formula & symmetry & method & result \\
\hline
RhPd$_{3}$ & Pm$\bar{3}$m, no. 221 & r²SCAN & minimum Rh–Pd interatomic distance 2.75 Å \\
NiAlCrO$_{4}$ & P4$_{1}$22, no. 91 & r²SCAN+U & abs(C$_{Q}$) for Al 2.33 MHz; highest ν$_{NQR}$(Al) 0.628 MHz; Cr-site V$_{zz}$ 0.81 ×10²¹ V/m²; Cr quadrupolar asymmetry parameter η$_{Q}$ 0.47; abs(C$_{Q}$) for Cr 2.94 MHz; highest ν$_{NQR}$(Cr) 1.52 MHz \\
BaRu$_{2}$BP & I4mm, no. 107 & r²SCAN & real part of the dielectric function at 633 nm 5.3; imaginary part of the dielectric function at 633 nm 11 \\
SrCa3Ag8 & R3m & r²SCAN & imaginary part of the interband dielectric function at 0.5 eV 160; imaginary part of the interband dielectric function at 0.75 eV 49; imaginary part of the interband dielectric function at 1 eV 17; imaginary part of the interband dielectric function at 1.25 eV 8.5; imaginary part of the interband dielectric function at 1.5 eV 6.2; imaginary part of the interband dielectric function at 2 eV 3.8 \\